Simulation summary

With r²SCAN, we obtain for Al in place of Si at the interface of C49-TiSi2(131) on Si(111) (0.65×10¹⁴ per cm²) (remark: an idealized interface; this method failed its lab check) a segregation energy (from the interior of Si) of -1.26 eV, a segregation energy (from the interior of C49-TiSi2) of -0.14 eV and a shift of the electron barrier (doped less clean) of -0.04 eV.